Q: What does GGA-PBE give for B2 AuZn?
A: The density of states within about 0.2 eV of the Fermi energy is 0.237 states/eV per atom and the Fermi velocity averaged over the Fermi surface is 14.59 10⁵ m/s.

Q: What does DFT-LDA give for NiRu (P4/mmm) (on the lattice of NiFe)?
A: The density of states within about 0.2 eV of the Fermi energy is 1.045 states/eV per atom, the Fermi velocity averaged over the Fermi surface is 4.622 10⁵ m/s and the maximum site-projected spin moment is 0.000 μ_B.

Task: estimate the DFT-LDA result for Li3Ga (Fm-3m) (+1% uniaxial strain along [111], other dimensions held).
Answer: density of states within about 0.2 eV of the Fermi energy 0.410 states/eV per atom and Fermi velocity averaged over the Fermi surface 7.884 10⁵ m/s

Q: What does r2SCAN+rVV10 give for δ2-molybdenum mononitride?
A: The density of states within about 0.2 eV of the Fermi energy is 0.444 states/eV per atom and the Fermi velocity averaged over the Fermi surface is 7.416 10⁵ m/s.

Q: What does WC give for A15 Ta3Au (Pm-3n) (+1.5% biaxial strain in the (110) plane)?
A: The density of states within about 0.2 eV of the Fermi energy is 1.376 states/eV per atom.

Q: What does GGA-PBEsol give for CoAuSn8 (No. 21)?
A: The density of states within about 0.2 eV of the Fermi energy is 0.384 states/eV per atom.

Task: estimate the GGA-PBE result for YCoGa5 (No. 123) (at p = 3 GPa).
Answer: density of states within about 0.2 eV of the Fermi energy 0.278 states/eV per atom

Task: estimate the GGA-PBEsol result for AuAg2Sn (No. 25).
Answer: density of states within about 0.2 eV of the Fermi energy 0.287 states/eV per atom